First-principles data

1. NbRh (Pmma): PBEsol density of states within about 0.4 eV of the Fermi level 0.878 states/eV per atom
2. Mg3RhPt2In3 (P31m): rev-vdW-DF2 density of states within about 0.4 eV of the Fermi level 0.433 states/eV per atom
3. Sc3RhGaAl2SnGe (Pm): LAK density of states within about 0.4 eV of the Fermi level 0.328 states/eV per atom
4. Ru$_{6}$ZrSc$_{5}$ (C2/m, #12): HSE06 density of states within about 0.4 eV of the Fermi level 0.482 states/eV per atom